Calculated properties

G0W0@ωB97X-D3(BJ)//ωB97X-D3(BJ) predicts that gaseous nBuNH2 (name: butylamine) (remark: not checked against measurements) has an electron binding energy of occupied level 12, numbered downward from the highest with degenerate levels taken together of 20.6 eV, an electron binding energy of occupied level 13, numbered downward from the highest with degenerate levels taken together of 23.0 eV, an electron binding energy of occupied level 14, numbered downward from the highest with degenerate levels taken together of 25.1 eV and an electron binding energy of occupied level 15, numbered downward from the highest with degenerate levels taken together of 27.8 eV.